First-principles data

When CaNbF6 (space group R-3m) is calculated with PET-OMat corrected by r²SCAN, the CTE anisotropy Δα (max − min over a, b and c) between 300 K and 800 K, from MD using a DFT-corrected force field is 0.1 ×10⁻⁶ K⁻¹.